Computed values

We ran LDA on Mn3O8Ta2 (space group I4_1/a, No. 88) and found that its spin moment per Mn atom is 3.91 Bohr magnetons.